Computed values

Formula  Symmetry  Case  Theory  Mean-field Néel temperature from disordered spins [K]
ReMn2B  Cmcm  transition: Néel  r2SCAN disordered spins  1039